Simulation summary

Formula; Symmetry; System; Method; Seebeck coefficient at 600 K and an electron concentration of 10²⁰ cm⁻³ with a scattering rate proportional to the density of states [μV/K]; Seebeck coefficient at 600 K and a hole concentration of 10²⁰ cm⁻³ (scattering rate proportional to the DOS) [μV/K]
ScWB4; P2/m; temperature: 600, bands: hse06, doping: 20; Boltzmann transport with scattering in proportion to the density of states (r²SCAN's bands fitted to HSE06's, with spin-orbit coupling); -70; -38